the reaction Ru(dmpd)2* → Ru(CH3C(CH)CHC(CH2)CH3)(dmpd)* + H* on Ru(0001), dmpd: 2,4-dimethylpentadienyl | harmonic transition-state theory on rev-vdW-DF2 (remark: this method missed its lab check on barriers; the barrier may be too low, as DFT didn't follow the whole path; no saddle, as the path falls straight to the products) | log₁₀ of the forward rate constant k_f (s⁻¹) at 200 °C: 13.0 | log₁₀ of the forward rate constant k_f (s⁻¹) at 300 °C: 13.1 | log₁₀ of the forward rate constant k_f (s⁻¹) at 400 °C: 13.1 | log10 of the reverse rate constant in s⁻¹ at 300 °C, per site at unit coverages: -17.9 | reactive sticking coefficient at 300 °C (log10): 0.0
CCHC(C)O* → CCC(C)O* + H* on Mo(321) | harmonic transition-state theory on optB88-vdW//rev-vdW-DF2 (remark: the same calculation in rev-vdW-DF2 missed its lab check on barriers) | log₁₀ of the forward rate constant k_f (s⁻¹) at 200 °C: 4.6 | log₁₀ of the forward rate constant k_f (s⁻¹) at 300 °C: 6.1 | log₁₀ of the forward rate constant k_f (s⁻¹) at 400 °C: 7.2 | log10 of the reverse rate constant in s⁻¹ at 300 °C, per site at unit coverages: 5.3
cyclo[CCCHCHCHCH]* → cyclo[CCCCHCHCH]* + H* on Rh(211) | harmonic transition-state theory on RPBE//rev-vdW-DF2 | log₁₀ of the forward rate constant k_f (s⁻¹) at 200 °C: 3.7 | log₁₀ of the forward rate constant k_f (s⁻¹) at 300 °C: 5.4 | log₁₀ of the forward rate constant k_f (s⁻¹) at 400 °C: 6.6 | log10 of the reverse rate constant in s⁻¹ at 300 °C, per site at unit coverages: 4.1
conversion of adsorbed Ir(CH2CHCH2)(CO)3 and adsorbed oxygen into adsorbed Ir(CO)3 and adsorbed CH2CH(CH2)O on Ir(211) | harmonic transition-state theory on optB88-vdW//rev-vdW-DF2 (remark: the same calculation in rev-vdW-DF2 missed its lab check on barriers; the barrier may be far too high, as the path may not begin at the reactant's lowest pose; only an estimate, as no saddle converged; further bonds break past the saddle) | log10 of the forward rate constant in site⁻¹ s⁻¹ at 200 °C and unit coverages: -1.0 | log10 of the forward rate constant in site⁻¹ s⁻¹ at 300 °C and unit coverages: 1.6 | log10 of the forward rate constant in site⁻¹ s⁻¹ at 400 °C and unit coverages: 3.4 | log10 of the reverse rate constant in s⁻¹ at 300 °C, per site at unit coverages: -7.1